Within r²SCAN, CuGaTeS in I212121 is found to have a calculated lowest direct bandgap of 0.68 eV.
Within HSE, CdIn4P4S in R3m is found to have a calculated band gap of 1.24 eV.
K2CuTaSe4 in Fddd was studied in r²SCAN, where its r2SCAN high-frequency relative permittivity equals 4.53.
Within band alignment (HSE06, as a correction to r2SCAN+rVV10), the (001) surface of AgHg2AlTe4 in I-42m is found to have a height of the HSE06 conduction band edge above the water reduction level at pH 7 of -0.28 eV, an OER driving force of photogenerated holes at pH 7 from HSE06 of 0.03 eV and a HSE06 limiting driving force for water splitting at pH 7 on the most stable surface of -0.28 eV.